With PET-OMat-S+D3(BJ) (machine-learned potential), we obtain for BrIIn2S2 [Pmm2] (remark: without LO-TO splitting) a highest Γ-point phonon frequency of 317 cm-1.